compound; space group; case; functional; formation enthalpy [eV]
AgCu2; Cm; neutral Cu-on-Ag antisite (site 1 of 3), 36-atom cell, Cu-rich; DFT (PBEsol); 0.31